Computed values

Q: What does r2SCAN+rVV10 give for the etch step (*Si)2SiCl2 → the surface without it + SiCl2(g) (SiCl2 leaving; once the site has reacted with 1 Cl2) on Cl-terminated Si(100)-(2×1), one Cl per dimer atom (1.18 nm² cell) (remark: includes the strain of a crowded layer)?
A: The zero-point correction to the activation barrier is -0.07 eV and the ZPE correction to ΔEr to the separated products is -0.10 eV.

Q: What does r2SCAN+rVV10 give for the etch step (*O)3Si(OH) + SF4(g) → (*O)3SiF + SF3(OH)(g) (SF4 replacing OH) on α-cristobalite SiO2(101) with 4.9 ≡Si-OH per nm² (one OH per surface Si bearing it) (1.63 nm² cell)?
A: The ZPE correction to the activation energy from the adsorbed state is 0.01 eV, the ΔZPE of the transition state relative to the separated reactants is 0.03 eV, the ZPE contribution to the adsorption energy of the unreacted adsorbed state is 0.01 eV and the zero-point energy correction to the reaction energy, from separated reactants to separated products is 0.02 eV.